Q: What does HSE06 on r2SCAN geometries give for a Ga atom (neighbours O at 1.82, 1.84, 1.85 and 1.85 Å; nearest metal Ga at 3.01 Å; 4.63 Å from the defect) at an O vacancy (charge +1; the missing O was bonded to 1 In and 2 Ga; nearest metals Ga at 1.9 Å, In at 2.2 Å, Ga at 2.4 Å, Ga at 3.4 Å and Ga at 3.7 Å) in amorphous InGaO_x (In/Ga = 1/5) (remark: a learned potential made the glass; this form is never the stable one in HSE06)?
A: The s-projected atomic spin population (PAW sphere) is 0.003 electrons, the p-electron spin moment of the atom within its PAW sphere is 0.002 electrons and the d component of the site-projected spin magnetisation (PAW sphere) is 0.001 electrons.

Q: What does DFT (r2SCAN) give for an In atom (neighbours O at 2.16, 2.23, 2.25, 2.32 and 2.34 Å; nearest metal Ga at 2.97 Å; 2.08 Å from the defect) with the most spin in its sphere at an O vacancy (charge +1; the missing O was bonded to 3 In and 1 Ga; nearest metals In at 2.1 Å, In at 2.3 Å, Ga at 2.7 Å, In at 2.8 Å and In at 3.6 Å) in InGaZnO4 (amorphous, quench rate = 270 K/ps) (remark: a learned potential made the glass; it may ionize in a larger cell; this form is never the stable one in HSE06)?
A: The s-projected atomic spin population (PAW sphere) is 0.164 electrons, the p-electron spin moment of the atom within its PAW sphere is 0.074 electrons and the d component of the site-projected spin magnetisation (PAW sphere) is 0.000 electrons.

Q: What does DFT (r2SCAN) give for an O atom (neighbours Ga at 1.84 Å (which has 3 O), Ga at 1.85 Å (4 O), Zn at 1.96 Å (4 O); 3.06 Å from the defect) at an O vacancy (charge +1; the missing O was bonded to 2 Ga and 2 Zn; nearest metals Ga at 1.9 Å, Zn at 2.4 Å, Zn at 2.4 Å, Ga at 2.7 Å and Ga at 3.5 Å) in amorphous indium gallium zinc oxide with an atomic ratio of In:Ga:Zn = 1:3:6 (remark: a learned potential made the glass; this form is never the stable one in HSE06)?
A: The s-projected atomic spin population (PAW sphere) is 0.005 electrons and the p-electron spin moment of the atom within its PAW sphere is 0.068 electrons.

Q: What does HSE06 on r2SCAN geometries give for a Zn atom (neighbours O at 1.84, 1.87 and 2.07 Å; nearest metal Zn at 2.81 Å; 2.16 Å from the defect) at an O vacancy (charge +1; the missing O was bonded to 1 Ga and 3 Zn; nearest metals Ga at 2.0 Å, Zn at 2.2 Å, Zn at 2.3 Å, Zn at 2.7 Å and Zn at 3.3 Å) in amorphous GaZnO_x (Ga/Zn = 1/2) (remark: a learned potential made the glass; this form is never the stable one in HSE06)?
A: The s-projected atomic spin population (PAW sphere) is 0.001 electrons, the p-electron spin moment of the atom within its PAW sphere is 0.006 electrons and the d component of the site-projected spin magnetisation (PAW sphere) is 0.009 electrons.

Task: estimate the HSE06 on r2SCAN geometries result for a Zn atom (neighbours O at 1.90, 1.96, 1.98 and 2.05 Å; nearest metal Zn at 2.84 Å; 4.66 Å from the defect) at interstitial H (charge 0; as H on metal; nearest metals Zn at 1.6 Å, In at 2.2 Å, Ga at 2.5 Å, Ga at 3.1 Å and Ga at 3.2 Å) in amorphous In-Ga-Zn oxide (In:Ga:Zn = 1:3:2) (remark: a learned potential made the glass; the structure isn't a minimum in HSE06; this form is never the stable one in HSE06).
Answer: s-projected atomic spin population (PAW sphere) -0.004 electrons, p-electron spin moment of the atom within its PAW sphere -0.003 electrons and d component of the site-projected spin magnetisation (PAW sphere) 0.021 electrons

Q: What does HSE06 on r2SCAN geometries give for a Zn atom (neighbours O at 1.98, 1.99, 2.03, 2.07 and 2.20 Å; nearest metal Zn at 2.78 Å; 4.38 Å from the defect) at interstitial H (charge 0; as H on metal; nearest metals Zn at 1.7 Å, Zn at 1.8 Å, Zn at 2.5 Å, Zn at 3.1 Å and In at 3.3 Å) in amorphous InZnO_x (In/Zn = 1/2) (remark: a learned potential made the glass; the structure isn't a minimum in HSE06; this form is never the stable one in HSE06)?
A: The s-projected atomic spin population (PAW sphere) is -0.003 electrons, the p-electron spin moment of the atom within its PAW sphere is 0.004 electrons and the d component of the site-projected spin magnetisation (PAW sphere) is 0.017 electrons.

Task: estimate the DFT (r2SCAN) result for an O atom (neighbours Ga at 1.83 Å (which has 4 O), Ga at 2.05 Å (6 O), Ga at 2.08 Å (4 O), Ga at 2.14 Å (5 O); 2.99 Å from the defect) at an O vacancy (charge +1; the missing O was bonded to 3 Ga; nearest metals Ga at 1.9 Å, Ga at 2.3 Å, Ga at 2.9 Å, Ga at 3.2 Å and Ga at 3.5 Å) in amorphous Ga2O3 (remark: a learned potential made the glass; this form is never the stable one in HSE06).
Answer: s-projected atomic spin population (PAW sphere) 0.007 electrons and p-electron spin moment of the atom within its PAW sphere 0.043 electrons

Task: estimate the DFT (r2SCAN) result for an H atom (neighbours Zn at 1.72 Å (which has 4 O), Zn at 1.89 Å (5 O); nearest O at 2.04 and 2.38 Å) with the most spin in its sphere at interstitial H (charge 0; as H on metal; nearest metals Zn at 1.7 Å, Zn at 1.9 Å, Zn at 2.7 Å, In at 3.0 Å and Zn at 3.1 Å) in amorphous indium gallium zinc oxide with an atomic ratio of In:Ga:Zn = 3:1:2 (remark: a learned potential made the glass; the structure isn't a minimum in HSE06; this form is never the stable one in HSE06).
Answer: s-projected atomic spin population (PAW sphere) 0.214 electrons